hybrid DFT (HSE06) run on Hf_Si in the vicinity of the HfO2/Si(001) interface, 2.7 Å into the Si from interface 2, the lower (001) face of Si against HfO2, at a site bonded to 4 Si (remark: one site in one model) finished: total spin magnetic moment (q = +1) = 1 μB, nearest-neighbor distance of the Hf atom, to O, charge state +1 = 2.205 Å, IAO atomic charge of Hf for the defect in charge state +1 = 0.97 e, peak single-atom spin from Hirshfeld population analysis, on Si, in the +1 charge state = 0.30 μB
hybrid DFT (HSE06) run on near-interfacial Si DB (three back bonds to C) with added S in a stack of SiO2 on {0001}-oriented 4H-SiC, 0.8 Å inside 4H-SiC from interface 1, SiO2/4H-SiC on the (0001) Si face (remark: one site in one model; the passivant also bonds to other atoms) finished: total spin magnetic moment (q = -1) = 0.00 μB, nearest-neighbor distance of the S atom, to Si, charge state -1 = 2.179 Å, IAO atomic charge of S for the defect in charge state -1 = -0.35 e
hybrid DFT (HSE06) run on interstitial H near the Al2O3/In0.5Ga0.5As(110) interface, 0.1 Å into the In0.5Ga0.5As from interface 2, the lower (110) face of In0.5Ga0.5As against Al2O3, bonded to 1 As at charge +1, bonded to 1 Ga at charge -1 (remark: one site in one model) finished: total spin magnetic moment (q = -1) = 0.00 μB, nearest-neighbor distance of the H atom, to Ga, charge state -1 = 1.606 Å, IAO atomic charge of H for the defect in charge state -1 = -0.16 e
hybrid DFT (HSE06) run on Si on Ga's site with added H near the interface of SiO2 on the polar faces of GaN, 3.3 Å deep in GaN, interface 1, Ga-face (0001) GaN/SiO2 (remark: one site in one model) finished: total spin magnetic moment (q = +2) = 0.00 μB
hybrid DFT (HSE06) run on N substituting for O near the a-SiO2/a-InGaZnO4 interface, 5.5 Å deep in the a-SiO2 layer measured from interface 1, bonded to 2 Si (remark: one site in one model) finished: total spin magnetic moment (q = +2) = 1 μB, nearest-neighbor distance of the N atom, to O, charge state +2 = 1.413 Å, IAO atomic charge of N for the defect in charge state +2 = -0.29 e, peak single-atom spin from Hirshfeld population analysis, on N, in the +2 charge state = 0.76 μB